Simulation summary

With LDA, we obtain for WPtS$_{2}$Se$_{2}$ (C2/m) a mean density of states in a window of roughly ±0.2 eV centred on E$_{F}$ of 0.451 states/eV per atom. With PBE, we obtain for Sn2ZrTiO6 (P4/mmm) (remark: doubtful: it includes the strain energy of another functional's geometry) a ΔE$_{f}$ of -2.25 eV atom⁻¹. With HSE06@PBE, we obtain for ordered ZnS$_{0.875}$Se$_{0.125}$ (P3m1) a theoretical band gap E$_{g}$ of 2.96 eV. With PBE, we obtain for SnGeSiN$_{4}$ (Pm) an average electron effective mass of 0.28 m0. With PBEsol, we obtain for Cu$_{2}$ZrP$_{2}$ (P$\bar{3}$m1) (+1.6% biaxial strain in the (0001) plane, other dimensions held) a mean nearest-neighbor separation of 2.384 angstrom, a shortest bond length from Zr to its first coordination sphere of 2.697 angstrom and a maximum distance from Zr to its first-shell neighbors of 2.697 angstrom. With BLYP, we obtain for CoAl (R$\bar{3}$m) (spins ferromagnetic) an atomic volume of 12.8 Å³/atom. Calculations on Mg$_{6}$ZnO$_{7}$ (R$\bar{3}$m) (-0.5% biaxial strain in the (11-20) plane) with PET-OMAD-S+D3(BJ) (machine-learned potential) yield an atomic volume of 9.1 Å³/atom. With rSCAN, we obtain for Ga$_{3}$Ge$_{2}$ (P4/mbm) (remark: doubtful) a mean density of states in a window of roughly ±0.2 eV centred on E$_{F}$ of 0.373 states/eV per atom. With MACE-MPA-0 (machine-learned potential), we obtain for CoPtNi$_{6}$Si$_{4}$ (Pm) (+0.8% uniaxial strain along [010]) a total energy per atom referenced to zero strain of 0.452 meV per atom and a uniaxial stress σ (positive in tension) of 1.597 GPa. With r2SCAN, we obtain for AgMn$_{3}$NbO$_{6}$ (R$\bar{3}$c) a total magnetic moment per atom of 0.00 μB per atom. Calculations on TaVN2 (Imm2) with PBE yield a ΔE$_{f}$ of -1.16 eV atom⁻¹. Calculations on a two-dimensional (2D) nanosheet of BN with PBEsol+D3(BJ) yield a theoretical minimum direct band gap of 4.651 eV.